DFT results

DFT-r2SCAN predicts that the (111) surface of half-Heusler TiIrSb in F-43m (ending in Ti over Ir, from the bulk band edges) has a conduction band minimum below the vacuum level of 2.9 eV. DFT-HSE06 predicts that the rhombohedral La3SnO6(0001) surface in #148 (outermost layer a half-occupied layer of Sn, subsurface 3 O, from the bulk band edges) has a conduction band minimum below the vacuum level of 1.0 eV. DFT-HSE06 gives the monoclinic Cu2ZnSiTe3S(11-1) surface in #8 (outermost layer Cu, subsurface Te, from the bulk band edges) a conduction band minimum below the vacuum level of 4.5 eV. DFT-HSE06 predicts that the monoclinic LiCrSi2O6(100) surface in #14 (outermost layer a half-occupied layer of O, subsurface LiCr, O, 2 O, Si, Si, 2 O, O, LiCr, 2 O and O, from the bulk band edges) has a conduction band minimum below the vacuum level of 3.0 eV. DFT-HSE06 gives the (110) surface of RhSbS in P213 (ending in S over Rh, from the bulk band edges) a conduction band minimum below the vacuum level of 3.9 eV. DFT-r2SCAN predicts that the orthorhombic ordered Hg0.25Zn0.75S(010) surface in #31 (outermost layer Zn2S2, subsurface S, from the bulk band edges) has a conduction band minimum below the vacuum level of 4.5 eV. DFT-HSE06 predicts that the cubic Ba4MnSn3O12(110) surface in #229 (outermost layer a half-occupied layer of O, subsurface Ba2Sn2O2, from the bulk band edges) has a conduction band minimum below the vacuum level of 4.8 eV. DFT-r2SCAN predicts that the tetragonal Zr2Ni2InSb(001) surface in #122 (outermost layer Zr2InSb, subsurface 2 Ni, from the bulk band edges) has a conduction band minimum below the vacuum level of 3.8 eV. DFT-HSE06 gives the K2NiF4-type dibarium stannate(110) surface (outermost layer a half-occupied layer of O, subsurface Ba2SnO2, from the bulk band edges) a conduction band minimum below the vacuum level of 2.2 eV. DFT-r2SCAN gives the orthorhombic BiMg2VO6(010) surface in #63 (outermost layer 2 O, subsurface V, from the bulk band edges) a conduction band minimum below the vacuum level of 4.9 eV. r2SCAN+rVV10 gives the tetragonal CuInSiTe4(001) surface in #82 (outermost layer a half-occupied layer of Si, subsurface 2 Te, from the bulk band edges) a conduction band minimum below the vacuum level of 4.0 eV. r2SCAN+U predicts that the (110) surface of Mn5O8 in C2/m (ending in O over O and Mn, from the bulk band edges) has a conduction band minimum below the vacuum level of 4.9 eV. DFT-HSE06 predicts that the (100) surface of LiNbWO6 in P-421m (ending in 3 O over LiNbW, from the bulk band edges) has a conduction band minimum below the vacuum level of 4.6 eV. DFT-HSE06 gives the (010) surface of MgZnSe2 in Cm (ending in MgZnSe2 over MgZnSe2, from the bulk band edges) a conduction band minimum below the vacuum level of 3.6 eV. DFT-HSE06 predicts that the orthorhombic ordered Sr0.5Ca1.5Sn(010) surface in #26 (outermost layer Sr, subsurface Sn, from the bulk band edges) has a conduction band minimum below the vacuum level of 1.9 eV. DFT-r2SCAN predicts that the orthorhombic Gd3NbO7(110) surface in #63 (outermost layer a half-occupied layer of O, subsurface 3 O, from the bulk band edges) has a conduction band minimum below the vacuum level of 3.6 eV.